Computed values

Formula; Symmetry; System; Theory; Remark; Surface energy [J/m2]
NaMo3Te3; P63/m; (31-40)-oriented surface; r²SCAN+rVV10; perhaps lowered by a distortion; 0.33
TaNi5; C2/m; (11-2) surface, no spin; r²SCAN+rVV10; -; 2.75
Li2TlBi; Fm-3m; (111) surface; r²SCAN+rVV10; -; 0.47
D0a NbNi3; -; (1 0 0)-oriented surface, no spin; r²SCAN+rVV10; -; 2.71
Ti5Ga3Al; P63/mcm; (11-22)-oriented surface; r²SCAN; perhaps lowered by a distortion; 1.71
Bi8Te3; R-3m; (01-15)-oriented surface; r²SCAN; -; 0.36
As2TeSe6; C2/m; (1 0 -1)-oriented surface; r²SCAN+D4; -; 0.19
AlSbI6; P21/m; (21-1) surface; r²SCAN+rVV10; -; 0.10